Simulation summary

Calculations on La₄PdPt₃P₂As₂O₄ in Fmm2 with r2SCAN (remark: doubtful: the cell and its end members may not have kept one structure) yield an energy of mixing from La2Pd2PAsO2 and La2Pt2PAsO2 in the P4mm structure of -6.725 meV/atom.